First-principles data

Q: What does DFT (r2SCAN) give for an ordered InP0.5Sb0.5(010) slab (Ima2, no. 46) (11.0 Å thick)?
A: The IP is 4.8 eV.

Task: estimate the DFT-LDA result for a neutral Si-site vacancy (site 2 of 4) in C3Si2Ti (Cm, no. 8) (48 atoms per supercell, pure elements as reference) (remark: doubtful: it includes the strain energy of another functional's geometry).
Answer: defect formation energy 5.3 eV

Q: What does DFT (r2SCAN) give for a Hf3N(11-20) slab (P6_322, no. 182) (5.5 Å thick)?
A: The surface energy σ is 2.7 J m-2.

Q: What does DFT (PBEsol) give for Th replacing Ce in CeCsCuS3 (Cmcm, no. 63) (site fraction 1/6)?
A: The lattice constant a is 4.009 Å, the length of lattice vector b is 15.08 Å, the unit-cell edge length c is 10.35 Å, the doped-site bond distance d_avg, averaged over the 6 nearest neighbours is 2.753 Å and the change in average atomic volume is 0.668 %.

Q: What does DFT (r2SCAN) give for CN2Nb3 (P2_1, no. 4)?
A: The N(E) within ~0.4 eV of E_F is 0.336 states/eV per atom.

Task: estimate the DFT (r2SCAN) result for the (100) surface of FePt2Ga (I4/mmm) (5.8 Å film) (remark: doubtful: the run may have ended in a false, metastable or unconverged electronic or spin state).
Answer: WF 4.9 eV

Task: estimate the PET-OMat-S (machine-learned potential) result for Co7Ga4Mn4Pd (Fd-3m, no. 227) (far configuration).
Answer: energy of the pair relative to the two isolated defects 0.232 eV

Q: What does DFT (r2SCAN) give for AgAuCoNiSn4 (Cm, no. 8)?
A: The average nearest-neighbor distance around Ni (CN = 8) is 2.631 Å and the average nearest-neighbor distance around Co (CN = 8) is 2.614 Å.

Task: estimate the SCAN+rVV10 result for an In2MoO8Sn(010) slab (Cmmm, no. 65) (10.4 Å thick).
Answer: electron affinity (EA) 5.9 eV

Task: estimate the hybrid DFT (HSE06) result for K2NiCl5 (I4mm).
Answer: net spin moment 0.1 μ_B/atom

Task: estimate the DFT (PBEsol) result for an Al2BaSn2(100) slab (I4/mmm, no. 139) (9.3 Å thick).
Answer: avg. NN distance r_NN 2.923 Å, distance between the top and bottom atomic planes of the slab 7.581 Å and shortest interatomic distance 2.726 Å

Q: What does optPBE-vdW give for a Sn2YZn2(001) slab (Cmcm, no. 63) (4.3 Å thick) (remark: doubtful)?
A: The N(E) within ~0.2 eV of E_F is 0.666 states/eV per atom.

Task: estimate the rev-vdW-DF2 result for PoTeY2 (P4/mmm, no. 123).
Answer: calculated electronic band gap 0.0 eV

Task: estimate the rVV10 result for Ga replacing Hg in Hg2S3Zn (C2, no. 5) (12.5% Ga-doped) (remark: doubtful: the moment doesn't fit the electron count, so bands are partly filled on this k-mesh).
Answer: net spin magnetization integrated over the cell 0.707 μ_B and maximum local spin moment 0.121 μ_B

Q: What does DFT (PBEsol) give for Sc4SeTe4 (C2/m, no. 12)?
A: The incompressibility is 54 GPa.

Task: estimate the optB88-vdW result for a GeRu2SiY(100) slab (I4mm, no. 107) (6.2 Å thick).
Answer: WF 4.6 eV

Q: What does DFT (r2SCAN) give for Ca replacing Sr in MgPt2SrZn (I-4m2, no. 119) (site fraction 1/5)?
A: The lattice constant a is 4.158 Å, the unit-cell edge length c is 11.71 Å, the doped-site bond distance d_avg, averaged over the 16 nearest neighbours is 3.395 Å and the change in average atomic volume is -1.102 %.

Q: What does hybrid DFT (HSE06) give for AlO3V (P2_1/m, no. 11) (remark: not the ground state)?
A: The shortest interatomic distance is 1.767 Å.

Q: What does DFT (r2SCAN) give for an IrRh3(110) slab (Pmmm, no. 47) (10.9 Å thick) (remark: doubtful)?
A: The N(E) within ~0.2 eV of E_F is 1.318 states/eV per atom.

Task: estimate the hybrid DFT (HSE06) result for neutral interstitial Se in HLiSe (Cc, no. 9) (72-site supercell).
Answer: calculated largest energy gap near the Fermi level 3.510 eV and calculated ε(lowest unoccupied) − ε(highest occupied) 3.510 eV

Task: estimate the MACE-MPA-0 (machine-learned potential) result for InAlSb2 (P3m1).
Answer: incompressibility 44 GPa

Q: What does vdW-DF-cx give for rock-salt InAs (Fm-3m)?
A: The N(E) within ~0.2 eV of E_F is 0.582 states/eV per atom and the mean magnitude of the group velocity on the Fermi surface is 8.347 10⁵ m/s.

Task: estimate the DFT (r2SCAN) result for In substituting for Al (next to 9 Al and 3 Cu) in Ti4CuAl3 (P3m1) (1 in 12).
Answer: ΔE_sub 0.7 eV

Task: estimate the DFT (r2SCAN) result for the (110) surface of Fe2PtPd (P4/mmm) (5.7 Å film).
Answer: WF 4.7 eV